Calculated properties

According to LAK, full-Heusler LuPd2Sn (r2SCAN-optimized geometry) has a ⟨vF⟩ of 6.63 ×10⁵ m/s.
At the rev-vdW-DF2//r2SCAN+rVV10 level, the reaction HBpin → C6H12BO2* + H* (by C-H scission; HBpin = pinacolborane) on bare Cu(111) (0.88 nm² cell) (remark: not checked against measurements) shows an adsorbed-product state energy with respect to the isolated reactants of 0.39 eV.
According to DFT (r2SCAN), the Zn self-interstitial in wurtzite ZnO (defect charge of +2) (remark: such values missed their lab check) has a ΔEB(O 1s) relative to the perfect crystal (initial state, mean of 3 atoms 2.0 Å from the defect centre) of 1.31 eV and a ΔEB(O 1s) relative to the perfect crystal (initial state, mean of 3 atoms 2.3 Å from the defect centre) of 1.26 eV.
At the r2SCAN on r2SCAN+rVV10 geometries level, a surface Si atom (bonded to 3 Si, and to Si of the adsorbate; 0.3 Å below the adsorbate-free surface's top heavy atom) beside reacted SiMe2Cl2 (split into C2H6ClSi (on Si) and Cl (on Si)) on p(2×2) asymmetric-dimer reconstruction of clean Si(100) (coverage = 0.85/nm2) (remark: other products may be lower) shows a Q_Bader of Si (ground state) of 0.10 e and a final-state Bader charge of Si, including the core-hole charge of -1.47 e.
At the r2SCAN+rVV10 level, the ligand transfer F* + SiCl2(CH3)2 → Cl* + SiFCl(CH3)2, which hands Cl to a top Al atom (originally bonded to 2 O and 2 F) on fluorinated α-Al2O3(0001), with 10.2 F per nm² (1.37 nm² cell) (remark: the starting site has a lower form) shows a Bader charge of the reacting Al at the TS of 2.58 e, a Bader charge of the reacting F at the TS of -0.91 e, a Bader charge of the reacting Si at the TS of 2.91 e and a Bader charge of the reacting Cl at the TS of -0.76 e.
According to ωB97M-V//ωB97X-D3(BJ), the dissociation of ReOF4 into ReOF3 and F in the gas phase (remark: not checked against measurements) has a BDE at 0 K of 4.63 eV.
At the RPBE//r2SCAN+rVV10 level, a MgO(100) slab with 11.4 HBr per nm² adsorbed on its originally bare surface (1.41 nm² surface cell) (remark: a rebuilt layer, which a real surface needn't reach) shows a modification-induced vacuum level shift, measured against the potential deep inside the slab of 2.45 eV.
According to ωB97X-D3(BJ), the transition state of the gas-phase protolysis RuCp2 + N2H4 → Ru(NH2NH)Cp + CpH (on the singlet potential energy surface) has an incipient H–C bond distance of 1.40 Å and a forming-bond H-C Mayer BO of 0.54.
According to DFT-LDA, rock salt GaN with Lu on 4.17% of the cation sites (stress-free, one quasi-random Ga46Lu2N48 cell) (remark: not checked against measurements) has a unit-cell dimension a of 4.209 Å.
At the rev-vdW-DF2 level, Al(CH3CH(CH2)CH3)2 adsorbed on Al-terminated γ-TiAl(110) (remark: some starts fell apart, so it may be short-lived) shows a minimum Al(ads)-Al(surf) bond distance of 2.59 Å, a closest Al(ads)–Ti(surf) contact of 2.73 Å, a closest C(ads)–Al(surf) contact of 2.29 Å, a longest Al–C bond in the adsorbed species of 2.20 Å and a largest C-C bond length inside the adsorbate of 1.54 Å.
According to r2SCAN+rVV10, polar orthorhombic (Pca21) ZrO2 with Gd on 3.12% of the cation sites, Ga on 3.12% of the cation sites and compensating vacancies on 1.56% of the O sites (stress-free, one quasi-random Zr30GdGaO63 cell) has a density (ρ) of 6.056 g cm⁻³ and an effective polar-mode frequency of 288 cm-1.
At the transition-state theory with Eckart tunneling on ωB97M-V//ωB97X-D3(BJ) level, the gas-phase protolysis Ru(EtCp)(dmpd) + N2H4 → Ru(NH2NH)(dmpd) + EtCpH (EtCpH: 1-ethylcyclopentadiene, dmpd: 2,4-dimethylpentadienyl) (remark: this method missed its lab check on rates; part of the path wasn't followed, so the barrier may be higher) shows a decadic logarithm of the reaction rate constant in cm³ per molecule per second at 100 °C in the high-pressure limit of -38.4, a decadic logarithm of the reaction rate constant in cm³ per molecule per second at 200 °C in the high-pressure limit of -33.5, a decadic logarithm of the reaction rate constant in cm³ per molecule per second at 300 °C in the high-pressure limit of -30.3 and a decadic logarithm of the reaction rate constant in cm³ per molecule per second at 400 °C in the high-pressure limit of -28.0.